PBEsol predicts that hafnium monoboride (Cmcm) (partner: GaN(10-10)) has a work of adhesion to the (10−10) surface of GaN using the PBEsol functional of 2.23 J m-2, a wetting ratio with the (10−10) surface of GaN calculated using the PBEsol functional of 0.56 and a PBEsol interfacial energy with GaN(10−10) of 1.52 J m-2.